According to GGA-PBEsol, the band of the symmetric Ge-Si stretch of Si bonded to two Ge (one mode per cell) at the reacting site after the step SiH2* → Si* + H2(g) (bridging the two atoms of one dimer (Ge and Ge)) on otherwise H-covered Si(001)-2×1, with its top layer of Ge (2.4 nm² cell) (remark: not checked against measurements; the product may have lower forms; rough, from few k-points) has an I$_{IR}$ per cell (in-plane, x + y) of 8.8 km/mol. According to GGA-PBEsol, the band of the bend of OH bonded to Si (the higher in wavenumber of 2 such; one mode per cell) at the reacting site before the step Hf-O-H* + AlMe3 → Hf-O-AlMe2* + CH4 (earlier: HfCl4 binds at O-H and loses Cl as HCl, then H2O replaces the grafted group's Cl with OH, releasing HCl (three times)) on α-cristobalite SiO2(101) with 4.9 single silanols per nm² (1.6 nm² cell) (remark: not checked against measurements) has a surface-normal component of the infrared intensity per cell of 26 km/mol.